{"compound": "hexagonal La-Ni-Ga compound La6NiGa2", "space_group": "P-62m", "method": "DFT-r2SCAN", "quadrupole coupling size (Ga) [MHz]": 24.7, "highest NQR line (Ga) [MHz]": 12.3}